Computed values

| Crystal | Space group | System | Method | Result |
|---|---|---|---|---|
| La-Co-Al compound La<sub>3</sub>Co<sub>2</sub>Al<sub>3</sub> | #12 | (20-1) surface plane, outermost layer a half layer of La, subsurface La and Al | r2SCAN meta-GGA | outer atoms move out from slab middle (La) -0.16 Å |
| NaTbP<sub>2</sub>S<sub>6</sub>(-112) slab | #2 | outermost layer a half layer of S, subsurface a half layer of S and S | r2SCAN meta-GGA | outer atoms move out from slab middle (S) -0.17 Å |
| PrRe<sub>4</sub>Si<sub>2</sub> (praseodymium rhenium silicide) | #65 | (110) surface plane, outermost layer a half layer of Pr, subsurface Re | r2SCAN meta-GGA | outer atoms move out from slab middle (Pr) -0.23 Å |
| Bi<sub>4</sub>MgO<sub>8</sub> (bismuth magnesium oxide) | #2 | (001) surface plane, outermost layer a half layer of Bi, subsurface Bi and O | r2SCAN meta-GGA | outer atoms move out from slab middle (Bi) -0.40 Å |
| Ba<sub>4</sub>RhO<sub>6</sub> (barium rhodium oxide) | #167 | (10-11) surface plane, outermost layer a half layer of Rh, subsurface 2 O | r2SCAN meta-GGA | outer atoms move out from slab middle (Rh) -0.27 Å |
| rock-salt europium sulphide(111) slab | #225 | outermost layer a half layer of Eu, subsurface S | r2SCAN+rVV10 | outer atoms move out from slab middle (Eu) -0.20 Å |
| YbHCl(001) slab | #129 | outermost layer Cl, subsurface Yb | r2SCAN meta-GGA | outer atoms move out from slab middle (Cl) 0.08 Å |
| In<sub>2</sub>Se<sub>5</sub> (indium selenide) | #87 | (110) surface plane, outermost layer a half layer of Se, subsurface Se and In<sub>2</sub>Se<sub>2</sub> | r2SCAN+rVV10 | outer atoms move out from slab middle (Se) -0.52 Å |
| Ho-Pd-Ga compound HoPdGa | #62 | (001) surface plane, outermost layer Ga, subsurface Pd | r2SCAN meta-GGA | outer atoms move out from slab middle (Ga) -0.06 Å |
| Mg-Rh compound Mg<sub>2</sub>Rh | #139 | (001) surface plane, outermost layer Mg, subsurface Rh | r2SCAN meta-GGA | outer atoms move out from slab middle (Mg) 0.01 Å |
| Nb3Al2C | P4132 | (100) surface, ending in Nb over Al | r2SCAN meta-GGA | outer atoms move out from slab middle (Nb) -0.13 Å |
| Zr-Mo compound Zr<sub>5</sub>Mo | #12 | (20-1) surface plane, outermost layer a half layer of Zr, subsurface Zr and Zr | r2SCAN meta-GGA | outer atoms move out from slab middle (Zr) -0.32 Å |
| MnFeGe (manganese iron germanide) | #59 | (001) surface plane, outermost layer Mn, subsurface Ge | r2SCAN meta-GGA | outer atoms move out from slab middle (Mn) -0.14 Å |
| CaRh<sub>2</sub>Ge<sub>2</sub> (calcium rhodium germanide) | #139 | (103) surface plane, outermost layer Rh, subsurface Ge | r2SCAN meta-GGA | outer atoms move out from slab middle (Rh) -0.28 Å |
| SrCu<sub>2</sub>O<sub>4</sub> (strontium copper oxide) | #88 | (001) surface plane, outermost layer a half layer of Cu, subsurface 2 O | r2SCAN meta-GGA | outer atoms move out from slab middle (Cu) -0.71 Å |
| Hf<sub>3</sub>NbO (hafnium niobium oxide) | #221 | (110) surface plane, outermost layer a half layer of Hf, subsurface HfNbO | r2SCAN meta-GGA | outer atoms move out from slab middle (Hf) -0.47 Å |
| calcium tetraboride (CaB<sub>4</sub>) | #127 | (100) surface plane, outermost layer Ca, subsurface B | r2SCAN meta-GGA | outer atoms move out from slab middle (Ca) 0.09 Å |
| Zr-Ru-Rh-Al compound ZrRuRhAl | #216 | (110) surface plane, outermost layer ZrRuRhAl, subsurface ZrRuRhAl | r2SCAN meta-GGA | outer atoms move out from slab middle (Zr) 0.07 Å; outer atoms move out from slab middle (Al) 0.00 Å; outer atoms move out from slab middle (Ru) -0.13 Å; outer atoms move out from slab middle (Rh) -0.14 Å |
| Ga<sub>4</sub>BiAs<sub>3</sub> (gallium bismuth arsenide) | #38 | (010) surface plane, outermost layer a half layer of As, subsurface Ga | r2SCAN+rVV10 | outer atoms move out from slab middle (As) 0.08 Å |
| C<sub>8</sub>H<sub>12</sub>MnN<sub>10</sub>O<sub>2</sub>(010) slab | #9 | outermost layer H, subsurface H, 2 H, C<sub>2</sub>N (out of C<sub>2</sub>ON<sub>3</sub>), N, H, C, CN, H, ON<sub>2</sub> (out of C<sub>2</sub>ON<sub>3</sub>) and H | r2SCAN+rVV10 | outer atoms move out from slab middle (H) -0.09 Å |
| Ba<sub>2</sub>Sc<sub>2</sub>O<sub>5</sub> (barium scandium oxide) | #15 | (110) surface plane, outermost layer a half layer of O, subsurface O and Ba | r2SCAN meta-GGA | outer atoms move out from slab middle (O) -0.42 Å |
| CaCu<sub>2</sub>Ge<sub>2</sub> (calcium copper germanide) | #139 | (001) surface plane, outermost layer a half layer of Ca, subsurface Ge | r2SCAN meta-GGA | outer atoms move out from slab middle (Ca) -0.37 Å |
| In<sub>3</sub>AsSe<sub>2</sub>S(010) slab | #31 | outermost layer InAs, subsurface InS | r2SCAN+rVV10 | outer atoms move out from slab middle (As) 0.22 Å; outer atoms move out from slab middle (In) -0.69 Å |
| La<sub>2</sub>MgO<sub>4</sub> (lanthanum magnesium oxide) | #139 | (101) surface plane, outermost layer a half layer of MgO, subsurface O | r2SCAN meta-GGA | outer atoms move out from slab middle (Mg) -0.05 Å; outer atoms move out from slab middle (O) 0.09 Å |